Simulation summary

At the PBE0-D3(BJ) on r2SCAN+rVV10 geometries level, the reaction Si-N + CH3OH → Si-OCH3 + H-N of one molecule with one Si-N bond in Si2N2O with an amorphous structure (for a single 1.73 Å bond selected for its low transition-state energy, attacked Si coordinated by 1 O and 3 N, leaving N by 3 Si at 93° and 156° to that bond) (remark: barely checked against measurements; a learned potential made the glass; other bonds change too; probably about 0.2 eV too low, to judge by coupled cluster on molecules; includes the molecule's move from another atom, where it may react more easily; the attacked bond doesn't fully break; a higher saddle may lie on the way) shows an ETS − E(lowest state of the molecule beside the bond) of 0.99 eV.